When Ca0.6Hf0.4O1.4 on a 4H-SiC substrate is calculated with r²SCAN (remark: a learned potential made the glass), the gate insulator density ρ_ins is 5.374 g cm⁻³ and the insulator ε∞ is 3.384.
We ran r2SCAN+rVV10 on rhombohedral NiBr2(0001) covered by tetragonal PbF4(001) and found that its separation work is 0.20 J/m2, its shortest interatomic distance across the interface is 3.02 Å and its potential step due to the interface dipole is 1.85 eV.
We ran r2SCAN+rVV10 on monoclinic VS4(11-1) covered by orthorhombic ScGe2(010) (remark: this method failed a lab check: work of separation) and found that its separation work is 1.60 J/m2.
We ran r2SCAN+rVV10 on tetragonal ThOTe(001) covered by cubic Li(110) and found that its shortest interatomic distance across the interface is 2.76 Å and its potential step due to the interface dipole is -1.25 eV.
We ran r2SCAN+rVV10 with HSE06 band edges on P-3m1 HfS2(0001) on Cmm2 V2MoO8(010) and found that its valence band lineup (HfS2 measured from V2MoO8) is 1.10 eV and its conduction band lineup (HfS2 measured from V2MoO8) is 1.00 eV.
We ran r2SCAN with HSE06 band edges on VCoSi on 6H-SiC(0001) (remark: this method failed its lab check) and found that its n-type Schottky barrier is 0.95 eV and its p-type Schottky barrier is 1.96 eV.
When the Tl(0001)–C49-structured ZrSi2(001) interface is calculated with r2SCAN+rVV10, the ideal work of separation (W_sep) is 1.24 J/m2, the W_adh (upper limit 2 × metal surface energy) is 0.94 J/m2, the equilibrium contact angle is 0 ° and the vertical distance across the interface is 2.51 Å.
We ran r²SCAN on Si0.5Ti0.5O1.22N0.52 on a GaN substrate (remark: a learned potential made the glass) and found that its gate insulator density ρ_ins is 2.801 g cm⁻³ and its insulator ε∞ is 3.777.
When the cubic FeNi3(111)/rhombohedral NiTiO3(0001) interface is calculated with r2SCAN+rVV10 with HSE06 band edges (remark: this method failed a lab check: a barrier's change between two metals on one substrate), the n-type Schottky barrier is 1.17 eV and the p-type Schottky barrier is 3.00 eV.
We ran r2SCAN+rVV10 with HSE06 band edges on monoclinic Ag2SiS3(001) on top of cubic RuTe2(100) and found that its valence band lineup (Ag2SiS3 measured from RuTe2) is -0.23 eV and its conduction band lineup (Ag2SiS3 measured from RuTe2) is 1.58 eV.
When the cubic Ta(110)/rhombohedral RbNdO2(0001) interface is calculated with r2SCAN+rVV10 with HSE06 band edges (remark: this method failed a lab check: a barrier's change between two metals on one substrate; 4f levels left out), the n-type Schottky barrier is 4.06 eV and the p-type Schottky barrier is 0.73 eV.
We ran r2SCAN+rVV10 with HSE06 band edges on the tetragonal Mo5Ge3(110)/orthorhombic Si2CN4(100) interface (remark: this method failed a lab check: a barrier's change between two metals on one substrate) and found that its n-type Schottky barrier is 3.06 eV and its p-type Schottky barrier is 2.70 eV.
When a Ca contact on InP(110) is calculated with r²SCAN, the γ_int is -3.16 J/m2.
When a LaS contact on 3C-SiC(100) is calculated with r²SCAN, the γ_int is 1.97 J/m2.
When Pnnm RuAs2(010) on F-43m GaP(110) is calculated with r2SCAN+rVV10 with HSE06 band edges, the valence band lineup (RuAs2 measured from GaP) is -0.37 eV and the conduction band lineup (RuAs2 measured from GaP) is -1.59 eV.
We ran HSE06 with spin–orbit coupling on the ZnSe0.5625Te0.4375–Hg0.5625Zn0.4375S0.6875Te0.3125 heterointerface, strained to InP (110) and found that its conduction band lineup (Hg0.5625Zn0.4375S0.6875Te0.3125 measured from ZnSe0.5625Te0.4375) is -1.084 eV, its valence band lineup (ZnSe0.5625Te0.4375 measured from Hg0.5625Zn0.4375S0.6875Te0.3125) is 0.021 eV, its computed bandgap of ZnSe0.5625Te0.4375 is 1.840 eV and its computed bandgap of Hg0.5625Zn0.4375S0.6875Te0.3125 is 0.777 eV.
When a MoZn electrode on SiO2 is calculated with r2SCAN with HSE06 band edges (remark: a learned potential made the glass; doubtful), the p-type Schottky barrier is 5.222 eV.
We ran r2SCAN+rVV10 with HSE06 band edges on the Au(111)–andalusite-structured Al2SiO5(101) interface and found that its n-type Schottky barrier is 2.81 eV.
When a Tm contact on InAlAs2(110) is calculated with r²SCAN, the γ_int is -2.91 J/m2.
When a Nb3Ge contact on Si(111) is calculated with r2SCAN with HSE06 band edges, the n-type Schottky barrier is 0.44 eV and the p-type Schottky barrier is 0.68 eV.
When I4/m Nb4N5(100) on I41/amd YVO4(100) is calculated with r2SCAN+rVV10, the shortest interatomic distance across the interface is 1.94 Å and the potential step due to the interface dipole is -1.22 eV.
When cubic CdSe(100) on top of cubic NiO(100) is calculated with r2SCAN+rVV10 with HSE06 band edges, the valence band lineup (CdSe measured from NiO) is 0.57 eV and the conduction band lineup (CdSe measured from NiO) is -2.67 eV.
We ran r2SCAN+rVV10 on I4/mmm In(001) on Pnma Ru2Si(001) and found that its separation work is 2.35 J/m2, its shortest interatomic distance across the interface is 2.58 Å and its contact potential difference V_CPD is -0.67 eV.
We ran r2SCAN+rVV10 on tetragonal HgCdTe2(001) [zincblende (100)] covered by rhombohedral PtCoO2(11-20) (remark: this method failed a lab check: work of separation) and found that its separation work is 1.04 J/m2.